Calculated properties

HSE06 hybrid DFT run on W3Mo3Pt2 in P-4m2 (remark: doubtful: it includes the strain energy of another functional's geometry) finished: ΔHf = 0.00 eV atom⁻¹
GGA-PBEsol run on PdNiCuSn in Pmmm, +1.2% shear strain between [001] and [010] finished: lowest Γ-point phonon frequency excluding acoustic modes (imaginary reported as negative) = 114.5 cm⁻¹
GGA-PBEsol run on inverse Heusler CoMn2Ge, biaxially strained by -0.75% in the (001) plane (remark: doubtful) finished: computed band gap = 0.00 eV
r2SCAN meta-GGA run on Pt9FeCr2 in P4/mmm, no. 123 finished: second-order elastic constant C13 = 194.7 GPa, second-order elastic constant C33 = 343.0 GPa, second-order elastic constant C44 = 113.5 GPa, maximum local spin moment = 3.613 μB, Poisson's ratio (Hill) = 0.325, longitudinal acoustic velocity (polycrystalline average) = 4.557 km s⁻¹
rev-vdW-DF2 run on VClBr3 in Pmn21, no. 31, at 1.5 GPa finished: mean atomic volume = 28.3 Å³/atom
PBEsol+DMFT run on Ir3Cr in P63/mmc, no. 194, +1.5% uniaxial deformation along [0001] finished: largest persistent d-electron local moment in the paramagnet = 0.449 μB, largest instantaneous d-electron local moment = 2.080 μB, effective mass enhancement = 1.243
HSE06 hybrid DFT run on WMn3O6 in R-3, no. 148 (remark: not the ground state) finished: net spin moment = 1.50 μB/atom
GGA-PBEsol run on MoTa2Cd in P4/mmm, no. 123 (remark: doubtful) finished: DOS within ~0.2 eV of EF = 0.366 states/eV per atom, average Fermi velocity = 3.253 10⁵ m/s
r2SCAN meta-GGA run on Co2AgSn4 in R-3m finished: bulk modulus B0 = 96 GPa
r2SCAN meta-GGA run on Ga2CuTe4 in I-42m, no. 121, input cell in Fmm2, No. 42 finished: DOS within ~0.2 eV of EF = 0.479 states/eV per atom, arithmetic mean of the Voigt and Reuss shear moduli = 17.24 GPa, aggregate Young's modulus Y (VRH) = 44.50 GPa, second-order elastic constant C11 = 51.40 GPa, second-order elastic constant C12 = 31.98 GPa, second-order elastic constant C13 = 25.19 GPa
GGA-PBEsol run on CuIr3Zr2Si4 in P-4m2, no. 115, biaxially strained by +1% in the (001) plane finished: DOS within ~0.2 eV of EF = 0.439 states/eV per atom, strain-induced change in total energy = 0.917 meV per atom, average in-plane stress (σxx + σyy)/2 (tensile > 0) = 1.047 GPa
MACE-MPA-0+D3(BJ) (machine-learned potential) run on ordered AlTe0.5Se0.5 in P-6m2, no. 187 finished: arithmetic mean of the Voigt and Reuss shear moduli = 15.29 GPa, aggregate Young's modulus Y (VRH) = 38.77 GPa, second-order elastic constant C11 = 67.25 GPa, second-order elastic constant C12 = 22.07 GPa, second-order elastic constant C13 = 14.71 GPa, second-order elastic constant C33 = 31.98 GPa
PBEsol+D3(BJ) run on In4GaPAs4 in Imm2 (remark: doubtful: it includes the strain energy of another functional's geometry) finished: ΔHf = -0.15 eV atom⁻¹
evGW0@r2SCAN run on AgRbF6 in R-3, no. 148 finished: computed band gap = 6.23 eV
HSE06 hybrid DFT run on YAuSnS3 in Cmcm, -0.75% biaxial strain in the (001) plane finished: computed band gap = 1.29 eV
GGA-PBEsol run on Fe2WNb3 in P4/mmm, no. 123, ferromagnetic (110) planes stacked antiferromagnetically finished: DOS within ~0.4 eV of EF = 0.990 states/eV per atom, maximum local spin moment = 0.775 μB, total energy with respect to the ferromagnetically initialised solution = 36.24 meV per Fe atom
GGA-PBEsol run on InScY6N8 in C2/m, no. 12, (001)-plane biaxial strain: +2%, cell clamped out of plane finished: computed band gap = 0.48 eV
EV93 run on Al3Pt2 in P-3m1, no. 164, +1% uniaxial deformation along [11-20] finished: computed band gap = 0.00 eV
DFT-LDA run on potassium hexafluoroiridate(V) in R-3m, no. 166 (remark: doubtful: it includes the strain energy of another functional's geometry) finished: ΔHf = -2.06 eV atom⁻¹
HSE06 hybrid DFT run on Pb2SnTeO4Br2 in Amm2, no. 38 finished: computed smallest direct gap = 2.479 eV, hole effective mass (harmonic mean over directions) = 1.130 mₑ
rev-vdW-DF2 run on cuprous cyanide in R3m, no. 160 finished: second-order elastic constant C44 = -0.49 GPa
r2SCAN meta-GGA run on Bi2ZrTi3P2 in P3m1, no. 156, lattice parameters set to Hf3ZrBi2P2 values finished: DOS within ~0.2 eV of EF = 0.408 states/eV per atom, arithmetic mean of the Voigt and Reuss shear moduli = 51.29 GPa, aggregate Young's modulus Y (VRH) = 124.5 GPa, second-order elastic constant C11 = 131.0 GPa, second-order elastic constant C12 = 42.65 GPa, second-order elastic constant C13 = 43.78 GPa
N12 run on TaW2Ga in Ama2 finished: ΔHf = -0.10 eV atom⁻¹
r2SCAN meta-GGA run on NaP3O8 in C2/m, no. 12 finished: ⟨dNN⟩ (Na site, 2-fold coordination) = 2.404 angstrom